Computed values

With a tunnelling model on HSE06 + SOC, we obtain for P for Si in plane 1 (site 1, with 2 Pt and 2 Si as neighbours) at a contact of amorphous Pt0.50Si0.50 on Si, sample 3 a log10(contact resistivity in ohm-cm²) of -8.48.